According to PBEsol on r2SCAN geometries, Mo in solid solution in iridium oxide (P4_2/mnm) (chemical potentials bounded by the elemental phases or spontaneous vacancy formation, competing compounds not considered) (remark: not checked against measurements) has an equilibrium activation energy of diffusion as an interstitial, from its most stable site (Ir-rich) of 6.13 eV and an equilibrium activation energy of diffusion as an interstitial, from its most stable site (O-rich) of 8.78 eV.